DFT results

We ran DFT-PBE on SiTeO4 in Cmmm (remark: doubtful) and found that its calculated smallest direct gap is 0.939 eV.
We ran DFT-HSE06 on HgBr in I4/mmm and found that its calculated smallest direct gap is 3.387 eV.